Calculated properties

Crystal; System; Method; Remark; Size of the quadrupole coupling C_Q of ¹⁷O (mean over 34 sites) [MHz]; Size of the quadrupole coupling C_Q of ¹⁷O (lowest of 34 sites) [MHz]; Size of the quadrupole coupling C_Q of ¹⁷O (highest of 34 sites) [MHz]; Scatter (1σ) of the size of the quadrupole coupling C_Q of ¹⁷O (over 34 sites) [MHz]; Size of the quadrupole coupling C_Q of ¹⁷O (mean over the 4 sites where it's bonded to 2 Ga) [MHz]; Size of the quadrupole coupling C_Q of ¹⁷O (mean over the 3 sites where it's bonded to 2 In and 1 Zn) [MHz]
amorphous In-Ga-Zn oxide (In:Ga:Zn = 2:3:1); hydroxyl's O at interstitial H (charge +1); r2SCAN; "such values missed their lab check; a learned potential made the glass; some sites aren't minima in HSE06; some sites include a lasting rearrangement of the glass"; 5.58; 3.47; 7.67; 0.83; 5.88; 4.25